Simulation summary

Formula	Space group	Method	net magnetic moment μ [μB/atom]
TlBe$_2$(BO$_3$)F$_2$	R32	r²SCAN	0.00
Tl$_2$WO$_4$	P$\bar{3}$m1	HSE	0.00